According to DFT-r2SCAN, an O atom (bonded to 3 Ga; 2.45 Å from the defect) at an O vacancy holding one H (charge -1; as H on metal; the missing O was bonded to 4 Ga; nearest metals Ga at 1.4 Å, Ga at 1.8 Å, Ga at 2.3 Å, Ga at 2.5 Å and Ga at 3.3 Å) in amorphous ternary oxide containing indium and gallium in a mole ratio of 1 to 5 (remark: not checked against measurements; a learned potential made the glass; it may ionize in a larger cell; metals trap two of the electrons, and in HSE06 such forms are almost never as stable as charge +1; without the cell's charged background, about 0.2 eV higher per unit of positive charge; with the core hole its sign may differ) has an initial-state O 1s binding-energy shift (relative to its element's mean in the defect-free film) of -0.46 eV and an initial-state O 1s binding-energy shift (relative to the same atom without the defect) of -0.24 eV.
At the DFT-r2SCAN level, Hᵢ-La_Hf in m-HfO₂ (charge state -2, C1 symmetry) shows a mean distance from H to 2 Hf neighbours (for the defect's H, 96-site cell, one k-point) of 2.078 Å and a net spin moment of 0 μB.
According to RPBE, a single Au adatom at a close-packed step of W(110) (remark: the same calculation in r2SCAN+rVV10 missed its lab check on barriers; the search for paths was incomplete; a saddle lies slightly off the traced path) has a hopping barrier on the upper terrace of 0.188 eV, a hopping barrier along the step's foot of 0.200 eV, a barrier for descending the step by a hop, from its upper edge of 0.179 eV and a Ehrlich-Schwoebel barrier by a hop (descent saddle less terrace saddle) of -0.054 eV.
At the DFT-r2SCAN level, vacancy-assisted vanadium migration in WC in P-6m2 (substituting for W, as a complex with a vacant W site) (remark: not checked against measurements; activation energies built on it missed their lab check) shows a migration barrier (within the (001) plane) of 3.69 eV, a upper bound on the migration barrier (in all three dimensions) of 4.21 eV and a top of the highest hop in which the guest moves (above the lowest guest-vacancy pair) of 2.75 eV.
According to PBE0-D3(BJ)/SMD//B3LYP-D4 with 12 explicit outer waters, the solution-phase exchange [Ta(C₂O₄)(OH)₄]⁻ + C₂H₂O₄ ⇄ [Ta(C₂O₄)₂(OH)₂(H₂O)]⁻ + H₂O (solvent: water) (ligand, in any protonation state: oxalate) (remark: not checked against measurements, and ωB97M-V/SMD's mean absolute error on binding constants is 2.5 log units) has a log10 of the equilibrium constant at 25 °C of 4.0.
At the DD-RSH-CAM level, Cd_Si in Si₂CN₄ in Aea2 shows a transition level above valence band (+4/+3) of 0.43 eV, a transition level below conduction band (+4/+3) of 7.03 eV, a transition level above valence band (+3/+2) of 0.69 eV, a transition level below conduction band (+3/+2) of 6.77 eV, a transition level above valence band (+2/-1) of 1.96 eV and a transition level below conduction band (+2/-1) of 5.50 eV.
At the RPBE level, Rh adatom at a close-packed V(110) step (remark: the adatom is metastable, as it's lower once it enters or rearranges the surface) shows an energy at the step's foot relative to the terrace of -0.441 eV.
At the LAK on r2SCAN geometries level, an O atom (bonded to 1 In and 3 Zn; 3.17 Å from the defect) at an O vacancy holding one H (charge -1; as H on metal; the missing O was bonded to 1 In, 1 Ga and 2 Zn; nearest metals In at 1.7 Å, Zn at 2.1 Å, Zn at 2.2 Å, Ga at 2.6 Å and Ga at 3.5 Å) in amorphous In-Ga-Zn oxide (In:Ga:Zn = 1:1:2) (remark: such values missed their lab check; a learned potential made the glass; metals trap two of the electrons, and in HSE06 such forms are almost never as stable as charge +1) shows a quadrupole coupling C_Q of ¹⁷O of 2.95 MHz.
At the DFT-r2SCAN level, Ge_Ti in anatase TiO₂ in I4₁/amd (total spin moment of 1 μB in the +1 charge state and 0 μB in the 0 charge state) (remark: one charge would lose its carrier to a band; such values missed their lab check) shows an effective phonon energy (charge +1, along the +1/0 configuration coordinate) of 31 meV, a relaxation energy (charge 0, from the geometry of charge +1) of 1.03 eV, a Huang Rhys factor (charge 0, from the geometry of charge +1) of 19, an effective phonon energy (charge 0, along the +1/0 configuration coordinate) of 47 meV and an emission width at 0 K (electron capture at charge +1) of 0.62 eV.
At the DFT-r2SCAN level, a Zn atom (neighbours O at 1.95, 2.05, 2.12 and 2.42 Å; H at 1.74 Å; nearest metal Ga at 2.96 Å; 1.74 Å from the defect) at an O vacancy with one H 2.3 Å away (charge -1; as H on metal; the missing O was bonded to 2 Ga and 1 Zn; the metals nearest to the vacant site are Ga at 1.6 Å, Ga at 1.8 Å, Zn at 2.5 Å, Zn at 2.9 Å and Zn at 3.3 Å) in amorphous ternary oxide containing gallium and zinc in a mole ratio of 1 to 5 (remark: such values missed their lab check; a learned potential made the glass; metals trap two of the electrons, and in HSE06 such forms are almost never as stable as charge +1) shows a quadrupole coupling C_Q of ⁶⁷Zn of 38.7 MHz and a field-gradient asymmetry η of 0.30.
At the r2SCAN ΔSCF level, S_O-N_O in monoclinic Ga₂O₃ (charge +3, on the O site with 3 Ga at 1.84 to 1.94 Å, atom: S with 1 N at 1.62 Å, 1 O at 1.66 Å and 2 Ga at 2.36 to 2.46 Å, part of the defect) (remark: such values missed their lab check, which had only other elements) shows a core-level S 2p binding-energy shift (relative to S on O's site at charge 0) of 4.92 eV, an initial-state part of the S 2p shift (relative to S on O's site at charge 0) of 4.79 eV and a final-state (screening) part of the S 2p shift (relative to S on O's site at charge 0) of 0.13 eV.
According to DFT-HSE06, Zr_Al-Si_Al in corundum (Al₂O₃) (charge -1, spin 1/2, about C1 symmetry, nucleus: Si with 3 O at 1.74 to 1.76 Å, part of the defect, 2.5 Å from the atom with the most spin) (remark: this charge is never the stable one; the isotropic part lacks core polarization) has a principal ²⁹Si hyperfine value (smallest in size) of 85.4 MHz, a principal ²⁹Si hyperfine value (middle in size) of 89.4 MHz and a principal ²⁹Si hyperfine value (largest in size) of 90.3 MHz.